Calculated properties

At the HSE06 hybrid DFT level, Cd_Zn in ilmenite-type TiZnO3 [R-3] (x_Cd = 12.5%) shows a lattice parameter a of 5.092 Å, a lattice constant c of 14.03 Å, a mean distance between the dopant and its 6 nearest neighbours of 2.258 Å and a per-atom volume change ΔV/V0 of 1.818 %. According to r2SCAN meta-GGA, the (001) face of CdPb2Te3 [Immm] (thickness t = 19.9 Å) has an average nearest-neighbour interatomic distance of 3.082 Å, a film thickness (nucleus to nucleus) of 17.66 Å and a minimum atomic pair distance r_min of 2.883 Å. According to rev-vdW-DF2, Bi_Sr[0] in ZrBi2SrO6 [R3] (40-atom supercell, elemental reference states) (remark: doubtful: it includes the strain energy of another functional's geometry) has an energy of formation of 5.37 eV. At the WC level, SnZr2 [P4/nmm] (remark: doubtful: it includes the strain energy of another functional's geometry) shows a formation energy from the elements of -0.50 eV atom⁻¹. According to r²SCAN+D3(BJ), Vac_S[0] (site 1 of 3) in PtNbS3Se [Pm] (24-atom simulation cell) has a mean radial displacement of the defect's first coordination shell (positive outward) of -0.042 Å and a displacement d_max of the most displaced host atom of 0.231 Å. At the r²SCAN+SOC level, the (100) face of Nb2MgS4 [Pnnm] (thickness t = 8.6 Å) (remark: doubtful: it includes the strain energy of another functional's geometry) shows an E_surf of 1.56 J m-2. According to r²SCAN+D3(BJ), Vac_Br[0] (site 1 of 3) in CuK2Br3 [Pnma] (48-atom simulation cell) has a calculated widest band gap in the vicinity of the Fermi level of 0.941 eV and a calculated HOMO-LUMO energy gap ΔEHL of 0.750 eV. At the DFT (PBEsol) level, Au [Fm-3m] shows an average DOS within approximately ±0.4 eV of the Fermi level of 0.278 states/eV per atom. At the DFT-LDA level, the (110) face of PtRhMnMg [F-43m] (thickness t = 4.3 Å) shows a calculated band gap of 0.00 eV. At the DSH level, As substituting for Se in YSeF [P63/mmc] (1 in 8) (remark: doubtful) shows a total spin moment ms of the cell of 1 μB and a highest spin moment of any atom of 0.348 μB. According to DFT (PBEsol), CdHg2Te3 [Cmc21] has an average volume per atom of 34.5 Å³/atom. According to r2SCAN meta-GGA, Cu_Fe in TlFe2Se2 [I4/mmm] (1-in-10 replacement) (remark: doubtful: the cells may differ in a second way, such as a distortion that only some of them made, so their differences needn't come from the stated change) has a substitutional energy of -0.85 eV. According to HSE06 hybrid DFT, B_i[0] in Sr4NaB3N6 [Im-3m] (28-atom simulation cell) (remark: doubtful) has a calculated widest band gap in the vicinity of the Fermi level of 1.416 eV. According to r²SCAN+D3(BJ), a 2D sheet of SrI2 [R-3m] (thickness 1 layer) has an electron affinity (EA) of 2.45 eV. According to PET-OMat-S (machine-learned potential), Lu3ScGe4 [Cm] has a polycrystalline shear modulus in the Voigt-Reuss-Hill approximation of 52.35 GPa, a Hill Young's modulus EH of 129.8 GPa, a frequency of the highest optical mode at Γ in the computed cell of 221.8 cm⁻¹, a mixing energy relative to ScGe and LuGe in the Cmcm structure of 8.672 meV per atom, a ν_VRH of 0.240 and a longitudinal sound speed in the polycrystalline material of 4.237 km/s. At the HSE06 hybrid DFT level, the (010) face of AlGa2Sr [Pnma] (thickness t = 10.4 Å) (remark: doubtful: it includes the strain energy of another functional's geometry) shows an E_surf of 0.95 J m-2. According to rev-vdW-DF2, a (110) film of CaY2Ru (about 10 Å thick (on the ordered crystal's own axes), with Ba for the outermost Ca) has an average DOS within approximately ±0.2 eV of the Fermi level of 1.066 states/eV per atom. According to HISS, the (101) face of CuCo2Ti2 [P4/mbm] (thickness t = 10.5 Å) has an average DOS within approximately ±0.2 eV of the Fermi level of 0.409 states/eV per atom. At the revTPSS level, Tl_Al in AlMgB4 [P6/mmm] (1-in-4 replacement) shows a substitutional energy of 5.09 eV. According to HSE06 hybrid DFT, CaMg2P2O8 [P-3] has a formation energy from the elements of -2.83 eV atom⁻¹. According to MS-B86bl, Al substituting for Ga in SrMgPd2Ga [I-4m2] (1 in 5) has an average DOS within approximately ±0.4 eV of the Fermi level of 0.441 states/eV per atom. At the MACE-MPA-0 (machine-learned potential) level, the (100) surface of SrCa2Pd2 [P4/mbm] (3.9 Å film) shows an E_surf of 0.56 J m-2. At the HISS level, the (110) surface of Mg4ZnSn3 [P4/mmm] (4.5 Å film) (remark: doubtful: it includes the strain energy of another functional's geometry) shows an E_surf of 0.60 J m-2. According to r2SCAN meta-GGA, Co_Ag in hexagonal NiAgO2 [P63/mmc] (1-in-8 replacement) (remark: doubtful: the run may have ended in a false, metastable or unconverged electronic or spin state) has an average DOS within approximately ±0.4 eV of the Fermi level of 0.410 states/eV per atom, a spin polarization near EF of 57.86 %, a total spin moment ms of the cell of 11.11 μB and a highest spin moment of any atom of 2.012 μB.